First-principles data

Task: estimate the PBE result for Ga2AlInSb4 in Pmm2, no. 25 (remark: doubtful).
Answer: shear modulus (Hill average) 23.89 GPa, Young's modulus (Hill average) 60.55 GPa, Poisson's ratio (Hill average) 0.268, Vickers hardness (empirical estimate) 3.607 GPa, longitudinal speed of sound in a polycrystal 3.864 km/s and transverse speed of sound in a polycrystal 2.177 km/s

Task: estimate the PBE result for Ca2Pb3Sb3 in P-4m2.
Answer: density of states within about 0.4 eV of the Fermi level 0.566 states/eV per atom

Q: What does HSE06@PBE give for a (101) slab of InRbTe2 in I4/mcm, no. 140 (8.5 Å thick film)?
A: The electron affinity is 2.96 eV.

Task: estimate the r2SCAN result for a (110) slab of In3AsP2 in P4mm, no. 99 (11.3 Å thick film).
Answer: theoretical band gap 0.00 eV